aqueous-phase [Pd(C₂H₄NO₂)(H₂O)₂]+ (square planar, singlet, ligand bound by 1 amine N and 1 carboxyl O; ligand, in any protonation state: glycinate) was studied in ωB97M-V/SMD//B3LYP-D4 with no outer waters (remark: a structure keeps a stray imaginary mode), where its intrinsic atomic orbital charge on Pd equals 0.98 e, its intrinsic atomic orbital charge on the glycinate ligand equals -0.33 e, its mean intrinsic atomic orbital charge per water ligand equals 0.18 e and its intrinsic atomic orbital charge on the most positive H equals 0.449 e.

Within ωB97M-V/SMD//B3LYP-D4 with no outer waters, aqueous-phase [Pd(OH)(H₂O)₃]+ (square planar, singlet) is found to have an intrinsic atomic orbital charge on Pd of 1.02 e, an intrinsic atomic orbital charge on the hydroxide ligand of -0.56 e, a mean intrinsic atomic orbital charge per water ligand of 0.18 e and an intrinsic atomic orbital charge on the most positive H of 0.450 e.